Zn diffusion along the coincidence interface of Cu(111) with Ru(0001), matched at 13:12 surface cells, rotated by 16.1°, Ru strained by -2.7% and -2.7% by DFT-PBEsol (remark: the same calculation in r2SCAN missed its lab check; an idealized interface) => segregation energy from its most stable site in bulk Cu (negative if bound) -0.12 eV
Ge diffusion along the coincidence-site-lattice interface between Cu(111) and N-terminated WC-structured TaN(0001), coincidence-site match of 4:3 surface cells, θ = 30°, TaN strain -0.6%, -0.6% by DFT-PBEsol (remark: the same calculation in r2SCAN missed its lab check; an idealized interface) => segregation energy from its most stable site in bulk Cu (negative if bound) -0.05 eV